According to r²SCAN+rVV10//rev-vdW-DF2, solid Hg(C12H28NP2Se2)2 (C12H28NP2Se2 has SMILES CC(C)P(=[Se])(N=P([Se-])(C(C)C)C(C)C)C(C)C) (molecular crystal, space group P-1, Z = 2 in the primitive cell) (remark: the same calculation in rev-vdW-DF2 missed its lab check on differences between like compounds) has an electronic sublimation energy (no vibrational corrections) of 220.1 kJ/mol and a latent heat of sublimation at 298 K, estimated by subtracting 2RT from the static energy of 215.2 kJ/mol.

According to HSE06, an O vacancy close to the o-HfO₂(100)/a-SiO₂ heterointerface (o-HfO₂, d = 1.8 Å from interface 2, 3 Hf neighbours) (remark: one site in one model) has an integrated spin density in charge state +1 of 1 Bohr magnetons, a closest Hf–Hf distance across the vacancy at charge +1 of 3.43 Å and a largest Hirshfeld atomic magnetic moment, on Hf, in charge state +1 of 0.27 Bohr magnetons.